Formula, Space group, Theory, Calculated Eg [eV]
RaNi2As2, I4/mmm, r2SCAN, 0.00
LaNiIn₂, "Cmcm, No. 63", r2SCAN, 0.00